Calculated properties

Calculations on solid Ti2(C8H13O3)2(OiPr)6 (C8H13O3 has SMILES CC([O-])=CC(=O)OC(C)(C)C) (molecular solid, P-1, 2 f.u. per primitive cell, assumed isostructural with the zirconium analogue) with rev-vdW-DF2 yield an average length of the Ti–O bonds of 1.982 angstrom, a mean bridged titanium–titanium distance of 3.254 angstrom, a closest approach of carbon and hydrogen atoms in different molecules of 2.62 angstrom, a closest approach of oxygen and hydrogen atoms in different molecules of 2.45 angstrom and an intermolecular d<sub>min</sub>(H···H) of 2.19 angstrom.